rhombohedral SnGeO3 (No. 148), under uniaxial strain of +2% in the [11-20] direction, other dimensions fixed by r²SCAN+rVV10 (remark: doubtful) => electron effective mass m* 0.86 m_0
tetragonal Ba2AgPd3Al4 (No. 115) by LDA => density of states N(E) averaged over approximately EF ± 0.2 eV 0.610 states/eV per atom
ZrMo3S6Te2 (P3m1) by HSE06+D3(BJ) => calculated Eg 0.00 eV
triclinic C7H7IO4 (No. 2) by rVV10 => bulk modulus 14 GPa
orthorhombic CSi4 (No. 44), under biaxial strain of +4.5% in the (001) plane by r2SCAN (remark: doubtful: the k-mesh, or the interpolation on it, may be too coarse) => density of states N(E) averaged over approximately EF ± 0.2 eV 0.036 states/eV per atom
rhombohedral MgCr2TaO6 (No. 146) by CHGNet 0.3.0 (machine-learned potential) => V/N 11.3 Å^3/atom
orthorhombic CoPt2Al2 (No. 44), fixed CoAg2Al2 cell by r2SCAN => maximum local spin moment 1.669 μB
monoclinic Cd2MgWO6 (No. 14) by PBEsol => formation energy per atom -1.92 eV/atom
monoclinic TaZnCd2In3 (No. 12), fixed VZnCd2In3 cell by r2SCAN => density of states N(E) averaged over approximately EF ± 0.2 eV 0.229 states/eV per atom
monoclinic CaBiF6 (No. 12) by r²SCAN+D3(BJ) (remark: doubtful) => b-axis length 8.160 angstrom
orthorhombic BaLaNS (No. 29) by MACE-MPA-0 (machine-learned potential) => wavenumber of the lowest-lying optical phonon at the Brillouin zone centre (negative if imaginary) 55.30 cm-1
Ti2ZrCo3 (P4/mmm) by PBEsol => wavenumber of the lowest-lying optical phonon at the Brillouin zone centre (negative if imaginary) 89.90 cm-1